the aqueous cleavage of the Si-N bond of Si(OSiH3)2(NH2)-NHSiH3 (a cluster model of silicon oxynitride) by HF with H3PO4, 3 further explicit waters, etchant at 1 mol/L, its parts already together, associative path / LC-ωPBE-D3(BJ)/SMD//B3LYP-D4 (remark: this method missed its lab check) / relative Gibbs energy of the pre-reactive complex (25 °C, separated reactants as zero) -3.6 kJ mol⁻¹ / G(TS1) − G(separated reactants) for Si–O formation at 25 °C 6.5 kJ mol⁻¹ / relative Gibbs energy of intermediate 1 (adduct, 25 °C, separated reactants = 0) -27.6 kJ mol⁻¹ / ΔG‡ of TS2 (2 H transfers) measured from the separated reactants at 25 °C -10.3 kJ mol⁻¹ / ΔG of the second intermediate vs. separated reactants (adduct, 25 °C) -34.3 kJ mol⁻¹ / free energy of the third transition state (Si–F bond forming, hydrogen transfer) with respect to the isolated reactants at 25 °C 2.0 kJ mol⁻¹
amorphous indium-gallium oxide (1:5 In:Ga), O atom (bonded to 3 Ga; 3.51 Å from the defect) at interstitial H (charge -1; as a hydroxyl; nearest metals Ga at 2.3 Å, Ga at 2.8 Å, Ga at 2.8 Å, Ga at 2.8 Å and Ga at 3.2 Å) / LAK on r²SCAN geometries (remark: such values missed their lab check; a learned potential made the glass; the structure isn't a minimum in HSE06; metals trap two of the electrons, and in HSE06 such forms are almost never as stable as charge +1) / ¹⁷O NMR quadrupolar coupling parameter C_Q 4.04 MHz
amorphous gallium-zinc oxide (1:1 Ga:Zn), Ga atom (bonded to 5 O; 3.19 Å from the defect) at an O vacancy with one H 2.4 Å away (charge -1; as H on metal; the missing O was bonded to 1 Ga and 2 Zn; the metals nearest to the vacant site are Ga at 1.4 Å, Zn at 1.6 Å, Zn at 1.7 Å, Ga at 3.3 Å and Ga at 3.4 Å) / HSE06 on r²SCAN geometries (remark: such values missed their lab check; a learned potential made the glass; metals trap two of the electrons) / ⁷¹Ga C_Q 19.9 MHz
reaction MoCp2Cl2* → Mo(cyclo[CCHCHCHCH])CpCl2* + H* on Mo(110) precovered with 5.7 CH3 per nm², 1.75 nm² cell / rev-vdW-DF2 / C-H bond length in the transition state (breaking bond) 1.58 Å / abs(ν_imag) at the TS, rigid slab 984 cm^-1 / net atomic Bader charges summed over the adsorbate in the transition state -1.75 e / zero-point vibrational energy correction to the forward reaction barrier -0.14 eV
cubic diindium trioxide, Ti–N defect pair (Ti_In–N_O), in its lowest form at each charge / HSE06 (remark: not checked against measurements) / (2+/0) defect level above the top of the valence band 1.78 eV / pressure dependence of the (+2/0) level above EV, d(ET − EV)/dP -12 meV/GPa / pressure coefficient of EC − ε(+2/0) 49 meV/GPa
amorphous gallium-zinc oxide (5:1 Ga:Zn), O atom (bonded to 3 Ga; 3.56 Å from the defect) at interstitial H (charge +1; as a hydroxyl; nearest metals Ga at 2.4 Å, Ga at 2.5 Å, Ga at 2.9 Å, Ga at 3.1 Å and Zn at 3.3 Å) / r²SCAN (remark: such values missed their lab check; a learned potential made the glass) / ¹⁷O NMR quadrupolar coupling parameter C_Q 5.26 MHz / quadrupole asymmetry parameter η 0.82
clean (0001) surface of ruthenium, band of the bend of CH bonded to two C, Pt and Ru (the 6th highest in wavenumber of 8 such; one mode per cell) at the reacting site after the step Pt(MeCp)Me3 → C9H15Pt* + H* (Pt(MeCp)Me3 dissociates at a C-H bond of the ring's methyl), 1.0 nm² cell / rev-vdW-DF2 (remark: not checked against measurements; the product may have lower forms) / IR intensity per cell with the field normal to the surface 0.0 km/mol
α-cristobalite SiO2(101) with 4.9 single silanols per nm², band of the rock of CH3 bonded to Si (the lower in wavenumber of 2 such; 3 modes per cell) at the reacting site after the step O-H* + SiMe3(NC4H8) → O-SiMe2(NC4H8)* + CH4, 1.6 nm² cell / PBEsol (remark: not checked against measurements; the product may have lower forms; less sure, as it couples to atoms that were held; rough, from few k-points) / IIR per cell (in-plane, x + y) 99 km/mol
tungsten monocarbide (space group P-6m2), bromine trapped by the tungsten vacancy, Br next to 6 C and 2 W, including the vacancy's formation, Br taken from Br2 gas, removed W referred to the pure element / RPBE on rescaled r²SCAN geometries (remark: not checked against measurements) / E_sol (no ZPE) 9.33 eV / E_sol incl. r2SCAN ZPE 9.34 eV
amorphous indium gallium zinc oxide with an atomic ratio of In:Ga:Zn = 2:1:3, O atom (bonded to 1 In, 1 Ga and 2 Zn; 3.08 Å from the defect) at an O vacancy (charge +2; the missing O was bonded to 2 In and 1 Zn; nearest metals Zn at 2.3 Å, In at 2.3 Å, In at 2.8 Å, In at 3.1 Å and In at 3.2 Å) / HSE06 on r²SCAN geometries (remark: such values missed their lab check; a learned potential made the glass) / ¹⁷O NMR quadrupolar coupling parameter C_Q 2.55 MHz
amorphous gallium-zinc oxide (1:2 Ga:Zn), O atom (bonded to 2 Ga and 1 Zn; 3.29 Å from the defect) at an O vacancy (charge +2; the missing O was bonded to 1 Ga and 2 Zn; nearest metals Zn at 1.8 Å, Ga at 1.9 Å, Zn at 2.2 Å, Ga at 3.1 Å and Zn at 3.4 Å) / LAK on r²SCAN geometries (remark: such values missed their lab check; a learned potential made the glass; includes a lasting rearrangement of the glass) / ¹⁷O NMR quadrupolar coupling parameter C_Q 4.97 MHz
N substituting for O close to the interface of SiO2 with the polar 4H-SiC surfaces, 0.9 Å into the amorphous SiO2 from interface 1, the Si face, (0001), of 4H-SiC against SiO2, at a site bonded to 2 Si / HSE06 (remark: one site in one model; its rebonding leaves an atom further out short of a bond; this method missed its lab check) / effective Hubbard correlation energy U of the defect at charge 0 1.14 eV
amorphous indium gallium zinc oxide with an atomic ratio of In:Ga:Zn = 3:2:1, Ga atom (bonded to 5 O; 3.20 Å from the defect) at interstitial H (charge -1; as H on metal; nearest metals In at 1.9 Å, In at 2.2 Å, In at 2.7 Å, In at 2.8 Å and Ga at 2.9 Å) / LAK on r²SCAN geometries (remark: such values missed their lab check; a learned potential made the glass; usually not the lowest form at this charge) / ⁷¹Ga C_Q 15.5 MHz
disilicon dinitride oxide, lattice N atom given an initial recoil energy, sinoite structure, axes c < b < a, bonded to 3 Si, 200-atom cell at 0 K, kicked about 3° off [001], 63° from pointing at a bonded neighbour, on a line that passes 0.2 Å from the N atom 4.8 Å ahead / r²SCAN molecular dynamics / highest kinetic energy reached by any atom except the primary knock-on atom after a recoil of 35.7 eV 11.6 eV / highest kinetic energy reached by any atom except the primary knock-on atom after a recoil of 42.8 eV 16.1 eV / highest kinetic energy reached by any atom except the primary knock-on atom after a recoil of 51.4 eV 21.7 eV / highest kinetic energy reached by any atom except the primary knock-on atom after a recoil of 56.3 eV 24.9 eV / highest kinetic energy reached by any atom except the primary knock-on atom after a recoil of 61.6 eV 28.3 eV
vanadium(IV) carbide (space group Fm-3m), interstitial F (F_i) diffusion, at rest F takes a site of C and pushes that atom out / r²SCAN + harmonic transition-state theory (remark: not checked against measurements; run without spin, though r2SCAN would give the crystal moments; the small cell strains the saddle, raising its energy; a lower path may have been missed; most of the impurity would be trapped at vacancies, so a measured diffusivity would be lower) / log10 of the diffusion coefficient in m²/s at 100 °C -60.7 / log10 of the diffusion coefficient in m²/s at 400 °C -36.4 / log10 of the diffusion coefficient in m²/s at 800 °C -25.2 / apparent activation energy of the diffusion coefficient at 400 °C 4.03 eV / log10 D0 (D0 in m²/s, T = 400 °C) -6.2
ruthenium monosilicide (space group Pm-3m), chromium impurity atoms dissolved, rich limits set by the pure elements or spontaneous vacancies, ignoring other compounds / r²SCAN (remark: not checked against measurements; this route is in doubt) / equilibrium activation energy for diffusion by the interstitial mechanism, relative to its most stable site (Ru-rich limit) 7.22 eV / equilibrium activation energy for diffusion by the interstitial mechanism, relative to its most stable site (Si-rich limit) 7.48 eV
cyclo[C(CH2CH3)CH2CH2CH2CH](ads) on Rh(100) / detailed balance with unit sticking on r²SCAN+rVV10//rev-vdW-DF2 (remark: the same calculation in rev-vdW-DF2 missed its lab check on binding energies) / base-10 logarithm of the desorption rate constant in s⁻¹ at 200 °C -4.0 / base-10 logarithm of the desorption rate constant in s⁻¹ at 300 °C -0.2 / base-10 logarithm of the desorption rate constant in s⁻¹ at 400 °C 2.5
bond scission of adsorbed CHOH that gives COH* and H* on iridium (100) / harmonic transition-state theory on optB88-vdW//rev-vdW-DF2 (remark: the same calculation in rev-vdW-DF2 missed its lab check on barriers) / 200 °C forward rate constant, log10(k/s⁻¹) 7.8 / 300 °C forward rate constant, log10(k/s⁻¹) 8.7 / 400 °C forward rate constant, log10(k/s⁻¹) 9.4 / log10(k_rev/s⁻¹) at 300 °C, per site at unit coverages 2.8
vitreous SnO2, reaction Sn-O + H2O → Sn-OH + H-O of one molecule with one Sn-O bond, at one 1.97 Å bond picked for a low product, with the attacked Sn bonded to 5 O, and the leaving O to 2 Sn at an angle of 142° to the bond / r²SCAN on r²SCAN+rVV10 geometries (remark: not checked against measurements; a learned potential made the glass; other bonds change too; the search is unsure in glasses with a metal) / initial-state energy (molecule next to the bond) referenced to the free gas and the bare glass -0.54 eV
free-standing (100) slab of polar orthorhombic (Pca21) Hf0.5Zr0.5O2 with 6 cation layers, polar axis c, Hf and Zr in alternate planes, with 2 HCl taken up on each face per 26 Å² cell / r²SCAN on r²SCAN+rVV10 geometries (remark: not checked against measurements; the bare film is only metastable) / binding energy per adsorbed HCl relative to the pristine film (negative for favorable binding) -1.288 eV
GaAlAs2:Te (P-4m2, 6.25% of As sites, [Te] = 1.4×10²¹ cm⁻³), ordered alloy, periodic array of neutral dopants, at the undoped r2SCAN lattice / r²SCAN (remark: not checked against measurements) / spin-orbit correction to the Fermi energy measured from the conduction band minimum of the undoped host with rigid bands at the same electron density -0.001 eV
β-Si3N4(0001) with surface densities of 6.0 nm⁻² for NH2 and 6.0 nm⁻² for NH, band of the bend of NH bonded to two Si (the higher in wavenumber of 2 such; one mode per cell) at the reacting site before the step N-MoF5* + N2H4 → N-MoF4(NHNH2)* + HF (earlier: MoF6 binds at N-H and loses F as HF; one surface proton had also moved), 1.5 nm² cell / PBEsol (remark: not checked against measurements) / IR intensity per cell with the field normal to the surface 5.8 km/mol
hydroxylated m-HfO2(-111) with terminal and bridging OH coverages of 2.3 and 2.3 nm⁻², Cl atom (bonded to Si; accepting an H bond from O) of intact adsorbed SiMeCl3, coverage 0.76 per nm² / HSE06 ΔSCF on r²SCAN+rVV10 geometries (remark: its lab check passed, but had no case like this; at best metastable, as a reacted form is lower) / Cl 2p3/2 BE (vs. E_vac of the adsorbate-free surface, one-point calibration to experiment) 204.05 eV
post-reaction complex of the ligand exchange TaH(CH3)2Cl2 + AlH3 → TaH2(CH3)Cl2 + AlH2(CH3) in the gas phase, singlet / ωB97X-D3(BJ) / d(Al–C) for the bond formed by the reaction 1.95 Å / Mayer bond index of the Al-C bond that the reaction creates 1.09